Relaxed structures from a DFT study of Co on Ga's site at the threading mixed (a+c) dislocation in GaN (P63mc)

They can include metastable forms and reference structures, such as a clean host or a free molecule. Learned potentials proposed many of the starting structures, and made any amorphous part.

The defect in the dipole's cell (CoGa335N336, charge -2, net moment 2 μB), relaxed in r2SCAN:
672
Lattice="19.2073 -19.3712 2.4399 18.9034 19.3712 -3.2153 0 0 10.3674" pbc="T T T"
N 16.955 11.996 -1.869
N 21.714 9.214 -1.768
N 20.172 11.984 -1.756
N 23.339 11.993 -1.79
N 15.482 14.846 -1.814
N 18.729 14.768 -1.66
Ga 13.676 10.169 -1.562
N 21.922 14.76 -1.637
Ga 28.063 7.431 -1.494
Ga 26.46 10.154 -1.365
N 20.628 17.534 -1.436
N 17.454 17.571 -1.447
Ga 16.892 10.119 -1.277
Ga 15.337 12.952 -1.323
Ga 24.926 7.421 -1.189
Ga 23.305 10.156 -1.173
Ga 24.942 12.911 -1.183
Ga 26.644 4.713 -1.108
Ga 18.551 7.349 -1.131
Ga 21.766 7.386 -1.074
Ga 20.117 10.131 -1.144
Ga 18.572 12.898 -1.129
Ga 21.775 12.904 -1.088
Ga 17.102 4.554 -1.012
Ga 17.152 15.7 -1.004
Ga 20.354 4.611 -0.893
Ga 23.53 4.644 -0.921
Ga 20.358 15.67 -0.941
Ga 28.604 2.09 -0.77
Ga 25.474 1.91 -0.676
Ga 19.079 18.451 -0.72
Ga 35.324 0.985 -0.641
Ga 32.176 1.316 -0.613
Ga 19.154 1.819 -0.598
Ga 22.316 1.863 -0.612
Ga 30.32 -0.504 -0.476
N 32.577 4.821 -0.458
Ga 21.069 -0.929 -0.278
Ga 24.231 -0.89 -0.307
Ga 27.372 -0.807 -0.324
N 7.061 4.642 -0.294
Ga 34.133 3.808 -0.152
Ga 12.853 0.548 -0.124
N 10.318 4.582 -0.138
N 8.848 7.402 -0.077
Ga 26.218 -3.629 0.029
Ga 9.878 0.842 0.019
Ga 3.562 0.917 0.043
Ga 6.727 0.91 0.029
N 31.305 -4.388 0.111
N 10.515 10.215 0.088
Ga 29.491 -3.537 0.241
N 12.103 7.341 0.198
Ga 16.794 -3.799 0.326
Ga 5.433 3.695 0.252
Ga 8.637 3.667 0.315
N 13.64 4.444 0.34
N 29.589 4.784 0.3
Ga 7.203 6.471 0.441
N 27.995 7.466 0.444
N 13.721 10.184 0.411
Ga 11.899 3.59 0.525
Ga 10.42 6.419 0.618
N 15.331 7.282 0.582
N 26.411 10.181 0.579
N 15.377 12.969 0.645
Ga 31.273 -6.281 0.717
N 12.205 -4.771 0.729
Co 31.258 3.988 0.71
N 16.919 10.123 0.689
Ga 15.397 -6.588 0.835
N 26.606 4.689 0.831
N 18.571 7.329 0.833
N 24.901 7.417 0.757
N 20.119 10.134 0.813
N 23.283 10.166 0.777
N 18.575 12.916 0.831
N 24.897 12.943 0.766
N 10.643 -7.437 0.885
Ga 29.63 6.569 0.884
N 21.768 7.374 0.881
Ga 12.075 9.214 0.851
N 21.752 12.926 0.866
N 33.481 -1.647 1.001
N 17.163 4.501 0.957
N 23.54 4.62 1.03
Ga 13.659 6.292 0.988
N 17.135 15.726 0.957
N 20.325 15.702 1.016
N 20.385 4.58 1.066
Ga 28.026 9.264 1.064
Ga 13.691 12.06 1.064
N 7.553 -7.392 1.239
Ga 13.847 -4.055 1.188
Ga 33.129 -3.524 1.243
N 28.642 2.005 1.171
Ga 15.274 9.172 1.181
N 19.043 18.492 1.235
Ga 12.277 -6.584 1.336
N 9.225 -4.667 1.267
N 35.364 1.028 1.317
N 32.252 1.337 1.327
N 22.345 1.829 1.345
N 25.503 1.87 1.282
Ga 26.519 6.529 1.324
Ga 24.885 9.246 1.349
Ga 16.931 11.981 1.348
N 30.292 -0.524 1.437
N 16.035 1.61 1.384
N 19.185 1.773 1.362
Ga 28.234 3.845 1.407
Ga 16.953 6.398 1.415
Ga 18.51 9.198 1.407
Ga 23.342 11.99 1.444
Ga 15.446 14.801 1.397
Ga 10.696 -9.245 1.501
N 6.159 -4.611 1.495
Ga 23.382 6.477 1.532
Ga 21.72 9.224 1.462
Ga 20.157 11.975 1.47
N 11.199 -1.986 1.563
N 24.251 -0.929 1.647
N 27.378 -0.858 1.624
Ga 20.197 6.449 1.562
Ga 18.701 14.744 1.561
Ga 21.902 14.744 1.592
N 8.053 -1.853 1.679
N 14.765 -1.372 1.715
N 17.915 -1.07 1.741
N 21.091 -0.971 1.68
Ga 35.136 -0.852 1.735
Ga 15.683 3.479 1.655
Ga 25.16 3.73 1.698
Ga 9.166 -6.507 1.781
Ga 10.832 -3.824 1.849
N 4.892 -1.836 1.754
N 12.838 0.568 1.807
Ga 18.841 3.648 1.77
Ga 22.018 3.696 1.787
N 34.125 3.872 1.79
Ga 17.426 17.535 1.777
Ga 20.598 17.511 1.791
Ga 32.095 -0.56 1.884
N 19.878 -3.756 2.031
N 23.036 -3.715 1.954
N 26.243 -3.675 1.991
N 3.589 0.94 1.998
N 6.749 0.936 1.984
N 9.89 0.878 1.971
Ga 27.176 1.034 1.999
N 23.06 -14.725 2.113
Ga 7.766 -3.711 2.132
Ga 17.69 0.815 2.133
Ga 20.822 0.906 2.099
Ga 23.985 0.948 2.062
Ga 30.404 1.637 2.059
Ga 33.856 2.019 2.109
N 19.896 -14.721 2.18
N 24.819 -11.967 2.243
N 21.622 -6.489 2.193
N 24.814 -6.459 2.173
N 29.515 -3.561 2.191
N 5.456 3.718 2.21
N 21.624 -11.98 2.263
N 23.265 -9.225 2.258
N 26.48 -9.194 2.314
N 28.054 -6.395 2.321
N 16.773 -3.885 2.263
Ga 4.629 -3.695 2.251
Ga 14.659 0.573 2.268
N 8.666 3.697 2.277
N 16.786 -14.655 2.363
N 18.47 -11.966 2.421
N 20.09 -9.246 2.356
N 18.473 -6.539 2.376
Ga 22.727 -1.842 2.397
Ga 25.893 -1.79 2.39
Ga 29.066 -1.654 2.357
Ga 12.877 -1.396 2.408
Ga 9.702 -1.004 2.38
Ga 6.517 -0.933 2.444
N 7.224 6.489 2.402
Ga 19.6 -18.451 2.516
Ga 16.396 -2.038 2.546
Ga 19.566 -1.89 2.455
Ga 3.342 -0.926 2.482
N 11.932 3.593 2.482
N 16.934 -9.253 2.614
N 30.977 3.678 2.56
N 10.455 6.435 2.586
Ga 21.466 -15.685 2.714
N 15.327 -11.925 2.734
N 31.339 -6.29 2.695
Ga 21.496 -4.625 2.698
Ga 24.674 -4.583 2.673
Ga 11.559 1.703 2.7
Ga 2.039 1.846 2.724
Ga 5.206 1.849 2.701
Ga 8.38 1.818 2.712
Ga 18.326 -15.675 2.824
Ga 23.216 -12.908 2.844
Ga 23.238 -7.371 2.845
N 15.339 -6.559 2.774
Ga 27.932 -4.49 2.797
Ga 32.587 4.662 2.786
N 29.54 6.529 2.829
N 12.112 9.208 2.824
Ga 20.053 -12.92 2.931
Ga 21.692 -10.154 2.933
Ga 24.871 -10.124 2.905
Ga 26.443 -7.323 2.898
Ga 18.39 -4.685 2.866
Ga 7.087 4.614 2.928
Ga 28.081 -10.108 3.025
N 13.783 -9.233 3.006
Ga 20.087 -7.411 2.952
N 13.727 -3.783 3.009
N 13.733 6.313 2.964
N 27.97 9.24 3.007
N 13.716 12.072 3.038
Ga 18.546 -10.164 3.111
Ga 29.677 -7.266 3.131
Ga 10.345 4.535 3.078
Ga 8.845 7.383 3.139
Ga 16.922 -12.885 3.155
N 12.199 -11.881 3.19
Ga 16.966 -7.441 3.236
N 33.117 -3.532 3.198
N 15.308 9.175 3.154
N 12.212 -6.525 3.275
Ga 15.318 -4.723 3.334
Ga 31.349 -4.414 3.343
N 26.45 6.486 3.271
N 24.853 9.232 3.296
Ga 10.486 10.202 3.3
N 16.955 11.996 3.315
Ga 15.406 -10.147 3.438
N 10.635 -9.201 3.441
N 28.078 3.729 3.356
N 16.983 6.376 3.382
Ga 12.077 7.306 3.409
N 18.527 9.195 3.369
N 21.713 9.215 3.416
N 20.171 11.984 3.428
N 23.339 11.994 3.394
N 15.483 14.844 3.369
Ga 29.683 4.731 3.526
N 20.185 6.426 3.52
N 23.342 6.447 3.483
N 18.73 14.768 3.523
N 21.922 14.761 3.547
Ga 13.81 -12.833 3.565
N 15.562 3.511 3.575
N 25.072 3.675 3.645
Ga 13.745 4.428 3.605
Ga 13.676 10.17 3.621
Ga 13.838 -7.445 3.67
N 9.104 -6.462 3.724
N 35.11 -0.813 3.688
N 18.786 3.616 3.727
N 21.958 3.651 3.741
Ga 28.05 7.441 3.685
N 20.628 17.533 3.748
N 17.455 17.571 3.736
N 10.735 -3.739 3.785
N 32.083 -0.568 3.82
Ga 15.293 7.29 3.793
Ga 26.456 10.158 3.818
Ga 12.264 -10.111 3.865
Ga 16.892 10.119 3.906
Ga 15.337 12.951 3.862
Ga 12.35 -4.727 3.974
N 23.914 0.891 4.018
N 27.088 0.965 3.96
N 30.286 1.345 3.987
Ga 24.92 7.422 3.994
Ga 20.116 10.132 4.04
Ga 23.303 10.156 4.011
Ga 24.94 12.912 4.001
Ga 10.708 -7.418 4.13
N 7.699 -3.662 4.078
N 17.633 0.782 4.081
N 20.764 0.856 4.052
N 33.842 2.092 4.058
Ga 26.624 4.712 4.075
Ga 18.55 7.349 4.052
Ga 21.763 7.387 4.11
Ga 18.572 12.898 4.054
Ga 21.775 12.905 4.096
N 4.579 -3.656 4.203
Ga 33.463 -1.724 4.215
N 14.626 0.55 4.201
Ga 17.101 4.554 4.171
Ga 17.153 15.699 4.18
Ga 20.358 15.67 4.243
N 25.837 -1.851 4.345
N 28.976 -1.765 4.315
N 12.825 -1.322 4.344
N 9.642 -0.955 4.339
Ga 20.35 4.611 4.291
Ga 23.521 4.645 4.263
N 19.513 -1.943 4.41
N 22.673 -1.895 4.352
N 3.295 -0.885 4.437
N 6.459 -0.887 4.4
Ga 28.589 2.087 4.406
N 19.629 -18.422 4.472
Ga 7.579 -7.391 4.479
Ga 9.255 -4.691 4.51
N 16.394 -2.114 4.497
Ga 35.331 0.978 4.546
Ga 25.47 1.908 4.505
Ga 19.079 18.451 4.465
N 21.446 -4.665 4.65
N 24.642 -4.62 4.632
Ga 32.202 1.264 4.564
Ga 15.996 1.717 4.604
Ga 19.153 1.819 4.586
Ga 22.314 1.862 4.571
N 21.485 -15.662 4.668
Ga 6.152 -4.626 4.73
Ga 30.315 -0.512 4.698
N 11.493 1.779 4.659
N 1.994 1.886 4.677
N 5.162 1.888 4.656
N 8.336 1.863 4.669
N 18.333 -15.64 4.774
N 23.225 -12.891 4.798
N 23.217 -7.387 4.8
N 18.315 -4.742 4.811
N 27.916 -4.545 4.767
Ga 11.15 -2.068 4.795
N 32.547 4.788 4.752
N 20.049 -12.901 4.881
N 21.679 -10.151 4.885
N 24.876 -10.121 4.863
N 20.044 -7.43 4.9
N 26.444 -7.341 4.861
Ga 8.024 -1.885 4.905
Ga 21.068 -0.93 4.906
Ga 24.229 -0.891 4.876
Ga 27.369 -0.811 4.858
N 7.061 4.642 4.89
N 28.103 -10.109 4.991
Ga 4.864 -1.857 4.982
Ga 14.737 -1.282 4.954
Ga 17.891 -1 4.963
Ga 34.149 3.796 5.02
N 10.317 4.582 5.046
N 16.902 -12.858 5.099
N 18.514 -10.161 5.056
N 29.711 -7.284 5.105
Ga 12.853 0.548 5.059
N 8.848 7.402 5.106
Ga 18.089 -17.504 5.231
N 16.899 -7.471 5.179
Ga 23.014 -3.679 5.181
Ga 26.216 -3.631 5.213
Ga 9.877 0.842 5.203
Ga 3.562 0.917 5.227
Ga 6.727 0.911 5.213
Ga 23.095 -14.752 5.343
N 15.203 -4.812 5.272
N 31.303 -4.389 5.292
Ga 19.865 -3.713 5.264
N 10.515 10.216 5.272
Ga 19.94 -14.756 5.414
N 15.352 -10.16 5.38
Ga 21.623 -6.463 5.425
Ga 24.8 -6.431 5.399
Ga 29.488 -3.542 5.422
Ga 5.432 3.695 5.436
N 12.103 7.342 5.382
N 13.747 -12.844 5.514
Ga 21.652 -11.992 5.495
Ga 24.832 -11.977 5.469
Ga 23.272 -9.216 5.488
Ga 26.471 -9.189 5.536
Ga 28.022 -6.372 5.539
Ga 16.794 -3.8 5.51
Ga 8.637 3.667 5.498
N 13.639 4.445 5.524
N 29.539 4.805 5.462
Ga 16.835 -14.705 5.602
Ga 20.115 -9.24 5.593
N 13.764 -7.478 5.611
Ga 18.494 -6.512 5.617
Ga 7.203 6.471 5.625
N 27.983 7.471 5.627
N 13.721 10.184 5.595
Ga 18.515 -11.989 5.658
Ga 11.899 3.591 5.709
N 12.198 -10.134 5.805
Ga 10.42 6.419 5.802
N 15.33 7.282 5.766
N 26.408 10.183 5.763
N 15.376 12.971 5.83
Ga 16.977 -9.272 5.855
Ga 31.272 -6.28 5.9
N 12.205 -4.77 5.913
Ga 31.185 4.077 5.862
N 24.897 7.418 5.94
N 16.919 10.123 5.872
N 24.896 12.944 5.95
Ga 15.382 -11.983 5.972
Ga 15.396 -6.588 6.019
N 26.601 4.69 6.017
N 18.57 7.33 6.016
Ga 12.075 9.214 6.035
N 20.118 10.134 5.997
N 23.282 10.166 5.961
N 18.574 12.916 6.015
N 21.752 12.926 6.05
N 10.642 -7.435 6.069
N 17.163 4.501 6.14
Ga 29.61 6.599 6.081
N 21.766 7.375 6.064
N 17.135 15.727 6.141
Ga 13.839 -9.273 6.25
N 33.486 -1.653 6.179
N 23.536 4.621 6.214
Ga 13.658 6.292 6.172
Ga 13.691 12.061 6.247
N 20.325 15.702 6.2
N 20.384 4.58 6.25
Ga 28.022 9.27 6.251
Ga 12.263 -11.938 6.431
N 7.551 -7.389 6.423
Ga 13.847 -4.054 6.372
Ga 33.13 -3.529 6.428
N 28.645 2.012 6.353
Ga 15.274 9.172 6.365
N 19.043 18.492 6.418
Ga 12.276 -6.584 6.519
N 9.225 -4.666 6.451
N 35.359 1.028 6.503
N 32.246 1.329 6.499
N 19.185 1.773 6.546
N 22.346 1.83 6.529
N 25.504 1.872 6.464
Ga 26.51 6.531 6.512
Ga 24.883 9.247 6.533
Ga 16.931 11.982 6.531
N 30.299 -0.535 6.62
N 16.035 1.61 6.568
Ga 28.212 3.844 6.616
Ga 16.953 6.398 6.599
Ga 18.51 9.199 6.591
Ga 21.719 9.224 6.646
Ga 23.341 11.99 6.627
Ga 15.445 14.804 6.581
Ga 10.692 -9.242 6.684
N 6.158 -4.61 6.678
N 11.199 -1.985 6.746
Ga 20.195 6.45 6.746
Ga 23.379 6.478 6.717
Ga 20.156 11.976 6.654
Ga 18.7 14.745 6.745
N 24.252 -0.928 6.831
N 27.382 -0.855 6.808
Ga 15.683 3.478 6.84
Ga 21.901 14.745 6.776
N 8.053 -1.853 6.862
N 4.892 -1.835 6.938
N 14.765 -1.373 6.899
N 17.915 -1.071 6.924
N 21.092 -0.971 6.863
Ga 35.139 -0.853 6.921
Ga 25.153 3.731 6.883
Ga 9.165 -6.506 6.965
Ga 10.831 -3.824 7.033
N 12.838 0.568 6.99
Ga 18.84 3.648 6.954
Ga 22.016 3.696 6.972
N 34.143 3.87 6.953
Ga 17.426 17.537 6.961
Ga 20.598 17.511 6.975
N 23.036 -3.715 7.138
Ga 32.114 -0.576 7.073
N 18.045 -17.456 7.185
N 19.878 -3.756 7.215
N 26.243 -3.674 7.174
N 3.588 0.94 7.182
N 6.749 0.936 7.168
N 9.89 0.878 7.155
Ga 23.985 0.949 7.246
Ga 27.17 1.035 7.187
Ga 30.369 1.494 7.208
N 23.059 -14.725 7.297
Ga 7.765 -3.711 7.316
Ga 17.69 0.814 7.317
Ga 20.822 0.906 7.283
Ga 33.845 2.022 7.295
N 19.894 -14.72 7.364
N 21.624 -11.979 7.446
N 24.819 -11.967 7.427
N 23.265 -9.224 7.442
N 21.622 -6.489 7.376
N 24.815 -6.459 7.357
N 16.772 -3.886 7.447
Ga 4.628 -3.694 7.435
N 29.513 -3.56 7.371
N 5.457 3.718 7.393
N 16.78 -14.651 7.544
N 20.09 -9.247 7.54
N 26.48 -9.194 7.498
N 28.054 -6.395 7.504
Ga 29.062 -1.661 7.547
Ga 14.659 0.573 7.452
N 8.666 3.697 7.46
N 18.47 -11.967 7.604
N 18.473 -6.54 7.56
Ga 19.566 -1.89 7.639
Ga 22.728 -1.841 7.581
Ga 25.894 -1.789 7.574
Ga 12.877 -1.395 7.592
Ga 9.702 -1.004 7.563
Ga 6.516 -0.932 7.628
N 7.224 6.489 7.585
Ga 19.601 -18.451 7.7
Ga 16.396 -2.039 7.73
Ga 3.342 -0.926 7.666
N 11.933 3.593 7.666
N 31.077 3.73 7.674
N 16.934 -9.256 7.797
N 10.455 6.435 7.769
Ga 21.466 -15.685 7.898
N 15.33 -11.932 7.914
N 31.34 -6.289 7.879
Ga 21.497 -4.625 7.881
Ga 24.674 -4.582 7.857
Ga 11.559 1.704 7.884
Ga 2.038 1.846 7.907
Ga 5.206 1.849 7.885
Ga 8.38 1.818 7.896
Ga 18.325 -15.674 8.006
Ga 23.216 -12.908 8.027
Ga 23.238 -7.371 8.029
N 15.338 -6.562 7.957
Ga 18.39 -4.686 8.05
Ga 27.932 -4.49 7.981
Ga 32.678 4.689 8.017
N 29.557 6.512 8.019
N 12.113 9.208 8.008
Ga 20.054 -12.92 8.115
Ga 21.693 -10.154 8.117
Ga 24.871 -10.124 8.089
Ga 20.088 -7.412 8.136
Ga 26.443 -7.323 8.082
Ga 7.088 4.614 8.112
N 13.733 6.313 8.148
Ga 28.081 -10.108 8.209
N 13.782 -9.238 8.19
N 13.727 -3.784 8.193
N 27.975 9.233 8.192
N 13.717 12.072 8.221
Ga 16.928 -12.885 8.343
Ga 18.547 -10.165 8.295
Ga 29.677 -7.265 8.315
Ga 10.345 4.535 8.262
Ga 8.846 7.383 8.323
N 15.308 9.175 8.338
N 12.191 -11.889 8.372
Ga 16.966 -7.443 8.419
N 33.116 -3.528 8.382
N 12.212 -6.527 8.459
Ga 15.318 -4.725 8.518
Ga 31.354 -4.415 8.531
N 28.118 3.744 8.549
N 26.456 6.486 8.455
N 24.855 9.231 8.48
Ga 10.486 10.202 8.484
Ga 15.408 -10.147 8.622
N 10.634 -9.204 8.625
N 16.984 6.376 8.566
Ga 12.078 7.306 8.593
N 18.527 9.195 8.553
Ga 13.821 -12.806 8.743
Ga 29.755 4.707 8.746
N 20.187 6.426 8.704
N 23.346 6.447 8.668
N 15.563 3.511 8.76
N 25.086 3.678 8.829
Ga 13.746 4.428 8.789
Ga 13.837 -7.448 8.854
N 9.104 -6.463 8.908
N 35.111 -0.811 8.872
N 18.788 3.617 8.911
N 21.964 3.652 8.925
Ga 12.263 -10.112 9.049
N 10.735 -3.74 8.969
N 32.088 -0.548 9.006
Ga 15.294 7.29 8.977
N 27.094 0.972 9.144
N 30.28 1.342 9.136
Ga 12.35 -4.729 9.158
N 20.766 0.856 9.236
N 23.917 0.894 9.201
N 33.839 2.1 9.241
Ga 10.708 -7.418 9.313
N 7.699 -3.662 9.262
N 17.634 0.782 9.265
N 4.579 -3.656 9.387
Ga 33.461 -1.709 9.408
N 14.626 0.55 9.385
N 22.675 -1.894 9.535
N 25.84 -1.848 9.528
N 28.98 -1.76 9.499
N 12.825 -1.322 9.528
N 9.642 -0.955 9.523
N 19.514 -1.942 9.593
N 3.295 -0.885 9.62
N 6.459 -0.888 9.584
N 19.628 -18.422 9.655
Ga 7.578 -7.389 9.663
Ga 9.255 -4.691 9.694
N 16.394 -2.114 9.681
N 21.447 -4.665 9.833
N 24.644 -4.618 9.816
Ga 15.997 1.717 9.788
N 11.493 1.779 9.842
N 5.162 1.888 9.84
N 21.487 -15.662 9.851
Ga 6.152 -4.625 9.914
N 1.994 1.886 9.861
N 8.336 1.863 9.852
N 18.34 -15.641 9.955
N 23.226 -12.891 9.982
N 24.876 -10.121 10.047
N 23.218 -7.386 9.983
N 26.445 -7.34 10.045
N 18.316 -4.741 9.995
N 27.919 -4.543 9.951
Ga 11.15 -2.069 9.979
N 20.051 -12.901 10.064
N 21.68 -10.151 10.068
N 20.045 -7.429 10.083
Ga 8.024 -1.885 10.089
Ga 14.737 -1.282 10.137
Ga 17.892 -0.999 10.146
N 18.516 -10.16 10.24
N 28.103 -10.109 10.175
Ga 4.864 -1.857 10.166
N 16.906 -12.858 10.285
N 29.711 -7.283 10.288
Ga 18.087 -17.504 10.415
N 16.901 -7.469 10.362
Ga 19.866 -3.712 10.447
Ga 23.015 -3.678 10.365
Ga 23.096 -14.752 10.526
N 15.204 -4.812 10.456
Ga 19.943 -14.756 10.599
N 15.357 -10.156 10.562
Ga 21.624 -6.462 10.609
Ga 24.801 -6.43 10.583
N 13.759 -12.832 10.674
Ga 21.654 -11.992 10.679
Ga 24.832 -11.977 10.653
Ga 23.273 -9.215 10.671
Ga 26.472 -9.188 10.72
Ga 28.023 -6.371 10.723
Ga 16.846 -14.707 10.789
Ga 18.518 -11.988 10.844
Ga 20.116 -9.24 10.777
N 13.765 -7.478 10.794
Ga 18.495 -6.511 10.8
N 12.202 -10.137 10.988
Ga 16.98 -9.269 11.04
Ga 15.388 -11.975 11.162
Ga 13.841 -9.273 11.434
Ga 12.276 -11.942 11.621
N 18.044 -17.456 12.368
